* tetragonal P42/nmc Hf₀.₅Zr₀.₅O₂ with Sr and Ta substituting 3.12% and 6.25% of the cations, respectively, zero stress, one Zr₁₅Hf₁₄Ta₂SrO₆₄ special quasirandom structure (SQS): HSE06 (remark: the same calculation in r2SCAN+rVV10 missed its lab check; the tetragonal cell is distorted, and is tetragonal only on average) direction-averaged clamped-strain static permittivity 31.5, smallest principal component of the clamped static dielectric tensor 22.9, middle principal static relative permittivity at fixed strain 34.2, maximum principal static dielectric constant, strain-clamped 37.2
* tetragonal (P42/nmc) Hf0.5Zr0.5O2 with Zn on 3.12% of the cation sites and compensating vacancies on 1.56% of the O sites, clamped to the polar phase's (111) plane at +2% biaxial strain, in its own lowest orientation, one quasi-random Zr16Hf15ZnO63 cell: PBEsol (remark: the same calculation in r2SCAN+rVV10 missed its lab check; the tetragonal cell is distorted, and is tetragonal only on average) direction-averaged clamped-strain static permittivity 34.1, static ε^S33 in the film frame, fourfold axis at ~55° to the film normal 28.3, smallest principal component of the clamped static dielectric tensor 21.0, middle principal static relative permittivity at fixed strain 34.2, maximum principal static dielectric constant, strain-clamped 47.1